crystal, symmetry, system, functional, remark, result, measured
CdCl2, R-3m, "sheet, 3 layers", rev-vdW-DF2, -, cleavage energy 0.20 J m⁻², -
BN, -, "neutral B vacancy in a sheet, 32-atom cell", r2SCAN, -, ionisation energy 6.01 eV, -
rhombohedral Ni3S2, -, "Cl_S, 12.5% Cl doping, -3% biaxial strain in the (0001) plane", PBE, -, a-axis lattice constant 5.551 Å; lattice constant c 7.393 Å; average distance from the impurity site to the 6 nearest atoms 2.339 Å; change in average atomic volume 1.097 %, -
Hf2PtNiGe2, P-4m2, "neutral Ni-on-Pt antisite, 24-atom cell", r2SCAN, -, mean outward displacement of first-shell atoms from the defect site -0.071 Å; largest displacement of a host atom 0.076 Å, -
FeB-type HfSi, Pnma, "neutral B interstitial, 32-atom cell, Hf-rich", PBEsol, -, defect formation energy 1.75 eV, -
Hf3N4, I-43d, -, HSE06, -, calculated largest eigenvalue gap in the neighborhood of the Fermi level 2.895 eV; calculated E_gap (HOMO-LUMO) 2.895 eV, "Hf3N4 (cubic Th3P4 type, I-43d): band gap = 1.8 eV (nearly direct; spectroscopy combined with theory, soft X-ray spectroscopy)"
Ti2AgCu, P4mm, -, LDA, -, electronic density of states near the Fermi level (within about 0.2 eV) 0.576 states/eV per atom; mean carrier speed at the Fermi energy 3.924 10⁵ m/s, -
In3P2As(11-20), No. 156, 10.5 Å slab, r2SCAN, -, E_vac − E_CBM 4.01 eV, -
CoAl3, No. 123, "neutral V_Co, Co-rich environment, 32 atoms per supercell", SCAN, doubtful: it includes the strain energy of another functional's geometry, defect formation energy 1.61 eV, -
Rb2ZnNiCl6, No. 164, -, PBEsol, -, atomic volume 24.4 Å³/atom, -
SrAg2Sn2, No. 139, "neutral V_Sn, supercell size: 25 atoms, reference: pure elements", PBE, -, defect formation energy 1.05 eV, -
GaAl2P3, No. 1, "Ge_Al (site 2 of 4), 1-in-8 replacement", MACE-MPA-0 (machine-learned potential), -, energy of substitution 1.54 eV, -
Zr4Al2SbP, No. 6, -, PBE, doubtful: it includes the strain energy of another functional's geometry, "energy of mixing ΔE_mix (reference states: Zr2AlSb and Zr2AlP, both in space group Pmn21) 15.71 meV/atom", -
Cu3Au-type PtNi3(111), -, 4.2 Å slab, PBE, -, electronic density of states near the Fermi level (within about 0.2 eV) 1.658 states/eV per atom; spin polarization P close to the Fermi level -78.25 %; maximum atom-resolved spin moment 0.794 Bohr magnetons, -
wurtzite InN, P63mc, "neutral In interstitial, 36-atom cell, In-rich", PBEsol, -, defect formation energy 5.75 eV, -
Mg4AsBr3Cl2, P31m, "Te substituting for Br, 1 in 9", LAK, -, total magnetization of the cell 1 Bohr magnetons; maximum atom-resolved spin moment 0.477 Bohr magnetons, -
CdHgS2(11-20), No. 160, 4.1 Å slab, HSE06@PBE, -, ionisation energy 6.31 eV, -
Y2InGaAl2N6, No. 1, "Ti_Y (site 1 of 2), Ti doping level: 25%", LDA, -, calculated largest eigenvalue gap in the neighborhood of the Fermi level 1.987 eV; calculated E_gap (HOMO-LUMO) 0.000 eV, -
CoCuSn2, No. 164, -, r2SCAN, -, a-axis lattice constant 3.998 Å; lattice constant c 5.087 Å, -
rock-salt TiN(110), No. 225, 6.0 Å slab, rev-vdW-DF2, doubtful: it includes the strain energy of another functional's geometry, surface energy σ 3.12 J m⁻², -
SiSSe, No. 156, -, PBE+D3(BJ), -, a-axis lattice constant 3.371 Å; lattice constant c 5.875 Å, -
CaO, -, "(001) film, about 14 Å thick", PBEsol, -, ionisation energy 4.12 eV, -
HfZrGe2O8, No. 82, -, HSE06@PBE, -, calculated energy gap 5.88 eV, -
L21 ScCu2In(110), -, 9.1 Å slab, PET-OMat-S (machine-learned potential), -, surface energy σ 1.26 J m⁻², -